DFT results

Formula  Symmetry  System  Method  Remark  Result
monoclinic ZrO<sub>2</sub>  -  substitutional silicon impurity at the zirconium site, charge +1, spin 1/2, about C1 symmetry, nucleus: O with 3 Zr at 2.08 to 2.17 Å, 2.71 Å from the atom with the most spin  r2SCAN on HSE06 geometries  in a test radical the isotropic part was over 25% off the all-electron value  ¹⁷O isotropic hyperfine coupling constant -7.22 MHz; anisotropic part b of the ¹⁷O hyperfine interaction (A∥ = a<sub>iso</sub> + 2b) -6.06 MHz
beta-Ga2O3  C2/m  N on O's site next to a vacancy of Ga, charge +3, spin 1/2, on the Ga site with 4 O at a mean 1.84 Å and the O site with 3 Ga at a mean 1.91 Å, about Cs symmetry, nucleus: O with 1 N at 1.33 Å and 1 Ga at 1.98 Å, 1.33 Å from the atom with the most spin, mean of 2 alike  hybrid DFT (HSE06)  -  ¹⁷O isotropic hyperfine coupling constant -26.6 MHz; anisotropic part b of the ¹⁷O hyperfine interaction (A∥ = a<sub>iso</sub> + 2b) -30.1 MHz; ¹⁷O NQCC -14.8 MHz; asymmetry parameter η 0.36; ∫(ρ↑ − ρ↓) dV over the atom's Voronoi cell 0.153 electrons; PAW-sphere s spin population of the atom 0.004 electrons
sapphire (Al<sub>2</sub>O<sub>3</sub>)  -  substitutional arsenic impurity at the aluminum site, charge -3, spin 1/2, about C1 symmetry, nucleus: O with 3 Al at 1.81 to 1.85 Å and 1 As at 1.99 Å, 1.99 Å from the atom with the most spin  r2SCAN on HSE06 geometries  this charge is never the stable one; in a test radical the isotropic part was over 25% off the all-electron value  ¹⁷O isotropic hyperfine coupling constant -57.4 MHz; anisotropic part b of the ¹⁷O hyperfine interaction (A∥ = a<sub>iso</sub> + 2b) -11.0 MHz
low quartz (SiO<sub>2</sub>)  -  substitutional yttrium impurity at the silicon site, charge +1, spin 1, about C1 symmetry, nucleus: O with 2 Si at 1.61 Å, 5.17 Å from the atom with the most spin  hybrid DFT (HSE06)  a lower, rearranged state exists  ¹⁷O isotropic hyperfine coupling constant -1.91 MHz; anisotropic part b of the ¹⁷O hyperfine interaction (A∥ = a<sub>iso</sub> + 2b) -8.33 MHz; ¹⁷O NQCC -4.86 MHz; asymmetry parameter η 0.68; ∫(ρ↑ − ρ↓) dV over the atom's Voronoi cell 0.088 electrons; PAW-sphere s spin population of the atom 0.001 electrons
ordered Hf<sub>0.5</sub>Zr<sub>0.5</sub>O<sub>2</sub>  Pc  substitutional aluminum impurity at the hafnium site, polar orthorhombic phase, Hf and Zr in alternate (001) planes, charge +1, spin 1, about C1 symmetry, nucleus: O with 2 Hf at 2.09 to 2.19 Å, 1 Zr at 2.23 Å and 1 O at 2.26 Å, 4.97 Å from the atom with the most spin  hybrid DFT (HSE06)  a lower, rearranged state exists  ¹⁷O isotropic hyperfine coupling constant -29.1 MHz; anisotropic part b of the ¹⁷O hyperfine interaction (A∥ = a<sub>iso</sub> + 2b) -28.7 MHz; ¹⁷O NQCC -4.59 MHz; asymmetry parameter η 0.11; ∫(ρ↑ − ρ↓) dV over the atom's Voronoi cell 0.349 electrons; PAW-sphere s spin population of the atom 0.010 electrons
sinoite (Si<sub>2</sub>N<sub>2</sub>O)  -  nitrogen–silicon divacancy, charge 0, spin 1/2, about C1 symmetry, nucleus: O with 2 Si at 1.66 Å, 3.0 Å from the atom with the most spin  DD-PBE0 on HSE06 geometries  -  ¹⁷O isotropic hyperfine coupling constant -7.32 MHz; anisotropic part b of the ¹⁷O hyperfine interaction (A∥ = a<sub>iso</sub> + 2b) -1.65 MHz; ¹⁷O NQCC -5.62 MHz; ∫(ρ↑ − ρ↓) dV over the atom's Voronoi cell 0.010 electrons
rutile SnO<sub>2</sub>  -  substitutional nitrogen impurity at the oxygen site complexed with interstitial hydrogen, charge +1, spin 1/2, about Cs symmetry, nucleus: O with 3 Sn at 2.07 to 2.09 Å and 1 H at 2.32 Å, 2.92 Å from the atom with the most spin, mean of 2 alike  PBEsol on HSE06 geometries  a lower, rearranged state exists  ¹⁷O isotropic hyperfine coupling constant -1.75 MHz; anisotropic part b of the ¹⁷O hyperfine interaction (A∥ = a<sub>iso</sub> + 2b) -3.75 MHz; ¹⁷O NQCC 6.22 MHz; ∫(ρ↑ − ρ↓) dV over the atom's Voronoi cell 0.021 electrons
baddeleyite-type HfO<sub>2</sub>  -  hafnium-site vacancy, charge +1, spin 1/2, about C1 symmetry, nucleus: O with 3 Hf at 2.04 to 2.10 Å, 2.82 Å from the atom with the most spin  PBEsol on HSE06 geometries  a lower, rearranged state exists; the state is in doubt  ¹⁷O isotropic hyperfine coupling constant -3.87 MHz; anisotropic part b of the ¹⁷O hyperfine interaction (A∥ = a<sub>iso</sub> + 2b) -3.57 MHz; ∫(ρ↑ − ρ↓) dV over the atom's Voronoi cell 0.020 electrons